First-principles data

[DFT (PBEsol)] K1 La1 Se2 in P-3m1, no. 164: compression modulus = 33 GPa
[DFT (PBEsol)] MnPd2PtO6 in Cmmm: ΔHf = -0.75 eV per atom
[HSE06 hybrid DFT] Al2 Rh1 Ru2 Ta1 in P4mm, no. 99: ΔHf = -0.94 eV per atom
[DFT (PBEsol)] Rb1 Sc1 Te2 in P6_3/mmc, no. 194, biaxial ε∥ = +1.6%, (0001) plane: static dielectric constant κ = 16.3
[r2SCAN meta-GGA] Br1 Cl5 Cs2 Li4 in I-42m, no. 121 (remark: doubtful): orientationally averaged effective hole mass (harmonic average) = 2.409 m_0
[r2SCAN+D4] ordered Cd0.2Zn0.8Se0.4Te0.6 in R3m, no. 160: CBM effective mass = 0.11 m_0
[r2SCAN+SOC] F2 Se1 Sr2 in I4/mmm, no. 139: ΔHf = -3.45 eV per atom
[HSE06 hybrid DFT] Sc2 Te4 Ti1 in Cmmm, no. 65, constrained to the Sc2HfTe4 lattice: calculated band gap = 0.00 eV
[r2SCAN meta-GGA] ordered Cd0.125Zn0.875S in P3m1, no. 156 (remark: without LO-TO splitting): highest phonon wavenumber at q = 0 (without LO–TO splitting) = 348 cm⁻¹
[SevenNet-l3i5+D3(BJ) (machine-learned potential)] S2 Se1 Te3 Zn6 in P1, no. 1: Hill shear modulus = 20.15 GPa, Young's modulus (Voigt–Reuss–Hill average) = 54.55 GPa, Poisson's ratio (Hill) = 0.354, aggregate compressional wave velocity VP = 4.118 km s⁻¹, aggregate shear-wave velocity VS = 1.958 km s⁻¹, ΘD (elastic) = 226.8 K
[DFT-LDA] Ta5 V1 in Cmmm, no. 65: calculated band gap = 0.00 eV
[PBEsol+D3(BJ)] Mg1 S4 Se2 Zn5 in P3m1, no. 156: calculated minimum direct band gap = 1.915 eV
[HSE06 hybrid DFT] Sc3Al2N5 in R-3m, +2% biaxial strain in the (0001) plane: relative change in the (0001) interplanar spacing = -0.695 %
[vdW-DF3-opt1] Mn1 Rh1 Sn1 Ti1 in F-43m, no. 216 (remark: doubtful: the gap is so narrow that the bands may be crossed or inverted): calculated minimum direct band gap = 0.049 eV
[DFT (PBEsol)] TaNb3CN3 in P3m1: elastic modulus C33 = 501.2 GPa, elastic modulus C44 = 36.52 GPa, Poisson's ratio (Hill) = 0.392, aggregate compressional wave velocity VP = 6.176 km s⁻¹, aggregate shear-wave velocity VS = 2.606 km s⁻¹, ΘD (elastic) = 372.8 K
[r2SCAN-L] Hg2 Pb1 S5 Se1 Zn3 in Cm, no. 8 (remark: doubtful): orientationally averaged effective hole mass (harmonic average) = 0.739 m_0
[r2SCAN meta-GGA] Ga4AlSb5 in I-4m2: cell volume per atom = 29.0 Å³/atom
[HSE12s] C1 Ge1 Si8 in R3m, no. 160, (10-10) in-plane biaxial strain of +1.5%, no out-of-plane cell relaxation: energy relative to the unstrained structure = 6.628 meV/atom, average in-plane normal stress (+ tensile, − compressive) = 3.769 GPa
[PET-OMat-S (machine-learned potential)] Cr2 La2 O3 Te2 in I4/mmm, no. 139 (remark: not the ground state): cell volume per atom = 20.6 Å³/atom
[PBEsol+D3(BJ)] In3Al4P7 in R3m, +1.2% uniaxial strain along [1-100]: cell volume per atom = 22.3 Å³/atom
[r2SCAN meta-GGA] Mo2 W1 in P-1, no. 2: cell volume per atom = 15.7 Å³/atom
[vdW-DF-C09] Mo3 Ti1 in Immm, no. 71: DOS near EF (about ±0.4 eV) = 0.694 states/eV per atom
[MACE-MPA-0 (machine-learned potential)] I4 In1 Na2 Tl1 in P2/m, no. 10: compression modulus = 15 GPa
[r2SCAN+D4] ordered In0.75Al0.25As in R3m, no. 160: calculated minimum direct band gap = 0.573 eV
[MACE-MPA-0 (machine-learned potential)] Ni1 Ta2 V1 in P4/mmm, no. 123: wavenumber of the lowest-lying optical phonon at the Brillouin zone centre (negative if imaginary) = 76.07 cm⁻¹
[PET-OMat-S (machine-learned potential)] AuMg5 in P-62m: cell volume per atom = 20.2 Å³/atom
[SevenNet-0+D3(BJ) (machine-learned potential)] Cs1 Nd1 O2 in R-3m, no. 166 (remark: without LO-TO splitting): highest phonon wavenumber at q = 0 (without LO–TO splitting) = 417 cm⁻¹
[DFT (PBEsol)] Pb1 Se1 Sn1 Te1 in R3m, no. 160 (remark: doubtful: the gap is so narrow that the bands may be crossed or inverted): calculated band gap = 0.11 eV
[DFT-LDA] Cu1 Ga1 V2 in Pmmm, no. 47 (remark: doubtful: it includes the strain energy of another functional's geometry): ΔHf = -0.10 eV per atom
[vdW-DF-cx] Bi1 Br1 Mg1 S2 in C2/m, no. 12: cell volume per atom = 23.3 Å³/atom
[r2SCAN+D3(BJ)] Pt2 S6 Ti1 in C2/m, no. 12: average Ti-site bond length (6 nearest neighbors) = 2.434 Å
[r2SCAN meta-GGA] Cs1 Li1 Na1 S4 Ta1 in I-4, no. 82: ΔHf = -1.42 eV per atom